DFT results

SrZrPdTe3 (P21/m), Sn substituting for Pd, 1 in 4 | r2SCAN meta-GGA | substitution energy 1.76 eV